At the optB86b-vdW level, a bilayer of BiTeBr (Te-Bi-Br from the bottom) on BiTeBr (Br-Bi-Te from the bottom) in AcB CaB stacking (sites lettered from the bottom, anions in capitals) (remark: not checked against measurements; sensitive to the choice of valence shells) shows a perpendicular distance between facing atomic planes of neighbouring layers of 3.121 Å.
According to rev-vdW-DF2, a bilayer of PtSSe (S-Pt-Se from the bottom) on PtS2 in AbC AcB stacking (sites lettered from the bottom, anions in capitals, strained to a common lattice) (remark: not checked against measurements; sensitive to the choice of valence shells) has a perpendicular distance between facing atomic planes of neighbouring layers of 2.738 Å.